Simulation summary

| Crystal | Space group | System | Functional | E<sub>vac</sub> − E<sub>F</sub> [eV] |
|---|---|---|---|---|
| Sc4FeAl3 | Im-3m | (211) surface | DFT (r2SCAN) | 3.25 |
| SbTeSe3 | P21/m | (113) surface | r²SCAN+rVV10 | 5.00 |
| orthorhombic Hf2 Pb1 Zr1(001) slab | Cmcm, #63 | - | DFT (r2SCAN) | 4.08 |
| cubic Hf1 Rh2 Sc1(211) slab | Fm-3m, #225 | - | DFT (r2SCAN) | 3.55 |
| monoclinic Au1 B1 Pd4(111) slab | C2/c, #15 | - | DFT (r2SCAN) | 4.60 |
| tetragonal Ni4 P2 Yb1(201) slab | P4<sub>2</sub>/mnm, #136 | non-spin-polarized | DFT (r2SCAN) | 4.09 |
| tetragonal Be1 S4 Y5(310) slab | I4/m, #87 | - | DFT (r2SCAN) | 2.87 |
| tetragonal Al4 Fe1 Rh3(111) slab | P4/mmm, #123 | - | DFT (r2SCAN) | 4.68 |
| monoclinic Ba3 Ge2 N2(101) slab | P2<sub>1</sub>/m, #11 | - | DFT (r2SCAN) | 2.26 |
| rhombohedral Au6 Ge3 Sr2(10-14) slab | R-3c, #167 | - | DFT (r2SCAN) | 3.32 |
| trigonal N3 Sc2 Ti1(01-12) slab | P-3m1, #164 | - | DFT (r2SCAN) | 2.47 |
| tetragonal Mn4 Si2 Tb1(310) slab | P4<sub>2</sub>/mnm, #136 | - | DFT (r2SCAN) | 4.20 |
| trigonal Gd1 La2 O3(10-12) slab | P-3m1, #164 | - | DFT (r2SCAN) | 2.59 |
| rhombohedral Nb1 W4(01-15) slab | R-3m, #166 | - | DFT (r2SCAN) | 4.71 |
| orthorhombic Ge2 La1 Ni5(100) slab | Immm, #71 | non-spin-polarized | DFT (r2SCAN) | 3.98 |
| kotulskite (PdTe) | P63/mmc | (20-21) surface | DFT-PBEsol | 4.77 |